Computed values

Zn3Sc2Os (P4/mmm) was studied in SevenNet-0 (machine-learned potential), where its single-crystal elastic constant C44 equals 30.86 GPa, its Poisson's ratio (Hill) equals 0.378, its polycrystalline P-wave velocity equals 4.126 km/s, its isotropic aggregate V_S equals 1.830 km/s and its θ_D from the mean sound velocity equals 240.3 K.
Mn2HfGeN4 (Cm) was studied in AM05 (remark: not the ground state), where its calculated band gap equals 0.00 eV.
KInS3 (Cmc2_1) was studied in BEEF-vdW, where its electron effective mass m* equals 0.40 m_e.
TlHIBr (Ima2) was studied in r2SCAN, where its ρ_calc equals 5.445 g/cm³, its avg. NN distance r_NN equals 2.183 Å, its unit-cell edge length a equals 8.191 Å, its b equals 7.813 Å, its c-axis length equals 7.857 Å and its average distance from Br to the nearest atom equals 1.574 Å.
Within r2SCAN, ditungsten nitride (W2N) (R-3m) (at a pressure of 8 GPa) is found to have a volume per atom of 11.8 A^3/atom.
CsScTe2 (P6_3/mmc) was studied in AK13, where its mean clamped-ion dielectric constant equals 6.155 and its orientationally averaged refractive index in the long-wavelength limit equals 2.481.
Within GFN1-xTB (tight binding), ordered Si0.5Ge0.125Sn0.375 (R3m) ((0001) biaxial strain, ε = +2%) is found to have a total energy per atom referenced to zero strain of 5.471 meV/atom and a ⟨σ_∥⟩ (tension positive) of 1.628 GPa.
ordered Mg0.25Cd0.5Zn0.25Se (P-42m) was studied in PBEsol, where its θ_D from the mean sound velocity equals 211.5 K.